First-principles data

* MFM capacitor at 0 V (ferroelectric: Pca21 ZrO2 (111), both electrodes: Pd (111)), 6 cation planes thick, fcc Pd strained to fit the film, abrupt single-domain model, polarization counted from cubic fluorite: r2SCAN+rVV10 (remark: the same calculation in HSE06 missed its lab check) electron barrier (interface that the polarization points away from) 2.15 eV, electron barrier (interface that the polarization points toward) 2.00 eV, hole barrier (interface that the polarization points away from) 2.24 eV, hole barrier (interface that the polarization points toward) 2.39 eV
* amorphous mixed oxide of indium, gallium and zinc in the atomic proportions 2:1:2, O atom (bonded to 1 In, 1 Ga and 2 Zn; 2.97 Å from the defect) at an O vacancy holding two H (charge 0; as two H on metals; the missing O was bonded to 2 In and 1 Zn; nearest metals Zn at 2.0 Å, In at 2.1 Å, Zn at 2.9 Å, In at 3.1 Å and Zn at 3.4 Å): LAK on r2SCAN geometries (remark: such values missed their lab check; a learned potential made the glass; includes a lasting rearrangement of the glass; the sign means little, as η is near 1) quadrupole coupling C_Q of ¹⁷O -1.65 MHz